DFT results

According to r2SCAN+rVV10, La–Al–O–N glass (24.3 at.% La, 19.1 at.% Al, 39.6 at.% O and 17 at.% N) (remark: a learned potential made the glass) has a dens. of 5.266 g/cm3, a tensile modulus of 96.478 GPa, a mean number of nearest neighbours around a cation of 5.370, a mean nearest-neighbour bond distance of 2.287 Å and a formation energy of -2.835 eV atom⁻¹. At the r2SCAN+rVV10 level, GaSbSeS glass (atomic ratio Ga:Sb:Se:S = 29:18:29:24) (remark: a learned potential made the glass) shows a mass density ρm of 4.61 g/cm3. At the r2SCAN+rVV10 level, Ta₂₄.₉Bi₅.₁O₇₀ glass (remark: a learned potential made the glass) shows a dens. of 7.767 g/cm3, a tensile modulus of 80.416 GPa, a mean number of nearest neighbours around a cation of 5.700, a mean nearest-neighbour bond distance of 2.022 Å and a formation energy of -2.825 eV atom⁻¹. At the r2SCAN meta-GGA level, amorphous Ni60Al28Si12 (remark: a learned potential made the glass) shows a dens. of 6.606 g/cm3, a mean coordination of 12.087, a mean nearest-neighbour bond distance of 2.532 Å and a formation energy of -0.452 eV atom⁻¹. According to r2SCAN+rVV10, Si–B–O–N glass (33.7 at.% Si, 1.8 at.% B, 53.6 at.% O and 11 at.% N) (remark: a learned potential made the glass) has a dens. of 2.367 g/cm3, a tensile modulus of 92.361 GPa, a mean number of nearest neighbours around a cation of 3.948, a mean nearest-neighbour bond distance of 1.640 Å and a formation energy of -2.533 eV atom⁻¹. According to r2SCAN meta-GGA, amorphous Ti43Zr30Si27 (remark: a learned potential made the glass) has a dens. of 5.137 g/cm3, a mean coordination of 11.883, a mean nearest-neighbour bond distance of 2.942 Å and a formation energy of -0.410 eV atom⁻¹. According to r2SCAN+rVV10, amorphous Ge12Se88 (remark: a learned potential made the glass) has a mass density ρm of 4.19 g/cm3. According to r2SCAN+rVV10, Bi₂₇.₁La₈.₆Ti₃.₅O₆₀.₇ glass (remark: a learned potential made the glass) has a dens. of 7.586 g/cm3, a tensile modulus of 49.895 GPa, a mean number of nearest neighbours around a cation of 5.300, a mean nearest-neighbour bond distance of 2.294 Å and a formation energy of -2.033 eV atom⁻¹. According to r2SCAN+rVV10, AsSe glass (atomic ratio As:Se = 8:92) (remark: a learned potential made the glass) has a dens. of 4.208 g/cm3, a tensile modulus of 11.458 GPa, a mean coordination of 2.080, a mean nearest-neighbour bond distance of 2.371 Å and a formation energy of 0.068 eV atom⁻¹. At the r2SCAN+rVV10 level, GeAsTe glass (atomic ratio Ge:As:Te = 44:20:36) (remark: a learned potential made the glass) shows a mass density ρm of 5.33 g/cm3. According to r2SCAN+rVV10, GeTeSe glass (atomic ratio Ge:Te:Se = 13:36:51) (remark: a learned potential made the glass) has a mass density ρm of 4.81 g/cm3. At the r2SCAN+rVV10 level, Hf₂₀.₆Ta₆.₆La₆O₆₆.₈ glass (remark: a learned potential made the glass) shows a dens. of 8.668 g/cm3, a tensile modulus of 125.315 GPa, a mean number of nearest neighbours around a cation of 6.622, a mean nearest-neighbour bond distance of 2.173 Å and a formation energy of -3.608 eV atom⁻¹.